Simulation summary

PET-OMat-S (machine-learned potential) predicts that rhombohedral YBiCr₂O₆ (R3, No. 146) has a VRH shear modulus G of 58.73 GPa, a modulus of elasticity (Hill average) of 155.6 GPa, an elastic stiffness c11 of 243.6 GPa, an elastic stiffness c12 of 126.0 GPa, an elastic stiffness c13 of 108.6 GPa and an elastic stiffness c33 of 178.9 GPa.

GGA-PBE predicts that tetragonal MnHgS₂ (P4̄m2, No. 115) (remark: not the ground state) has a VRH shear modulus G of 15.93 GPa, a modulus of elasticity (Hill average) of 43.63 GPa, an elastic stiffness c11 of 83.07 GPa, an elastic stiffness c12 of 36.11 GPa, an elastic stiffness c13 of 49.10 GPa and an elastic stiffness c33 of 66.42 GPa.

MACE-MPA-0 (machine-learned potential) gives monoclinic Mg₄SnSiO₈ (P2/m, No. 10) a VRH shear modulus G of 89.13 GPa, a modulus of elasticity (Hill average) of 221.5 GPa, a Poisson's ratio (Voigt–Reuss–Hill average) of 0.243, a longitudinal acoustic velocity (polycrystalline average) of 7.866 km/s, a polycrystalline shear wave velocity of 4.585 km/s and a Debye temperature from elastic wave velocities of 693.5 K.

SevenNet-0 (machine-learned potential) gives NaLaSn2O6 (Imm2) a VRH shear modulus G of 53.54 GPa, a modulus of elasticity (Hill average) of 141.8 GPa, a Poisson's ratio (Voigt–Reuss–Hill average) of 0.324, a longitudinal acoustic velocity (polycrystalline average) of 5.767 km/s, a polycrystalline shear wave velocity of 2.944 km/s and a Debye temperature from elastic wave velocities of 414.3 K.

PET-MAD-S 1.6 (machine-learned potential) gives rhombohedral ZnSiN₂ (R3m, No. 160) a VRH shear modulus G of 99.22 GPa, a modulus of elasticity (Hill average) of 252.7 GPa, an elastic stiffness c11 of 348.7 GPa, an elastic stiffness c12 of 113.4 GPa, an elastic stiffness c13 of 95.03 GPa and an elastic stiffness c33 of 368.7 GPa.

GGA-PBEsol gives half-Heusler ZrPdSn a VRH shear modulus G of 61.73 GPa, a modulus of elasticity (Hill average) of 160.3 GPa, an elastic stiffness c11 of 202.7 GPa, an elastic stiffness c12 of 97.28 GPa and an elastic stiffness c44 of 68.61 GPa.

r²SCAN gives trigonal CdZnSSe (P3m1, No. 156) a VRH shear modulus G of 22.06 GPa, a modulus of elasticity (Hill average) of 59.25 GPa, an elastic stiffness c11 of 92.88 GPa, an elastic stiffness c12 of 49.37 GPa and an elastic stiffness c13 of 41.95 GPa.

MACE-MPA-0 (machine-learned potential) gives monoclinic FeCoPt (C2/m, No. 12) a VRH shear modulus G of 74.77 GPa, a modulus of elasticity (Hill average) of 199.5 GPa, a Poisson's ratio (Voigt–Reuss–Hill average) of 0.334, a longitudinal acoustic velocity (polycrystalline average) of 4.814 km/s, a polycrystalline shear wave velocity of 2.403 km/s and a Debye temperature from elastic wave velocities of 339.2 K.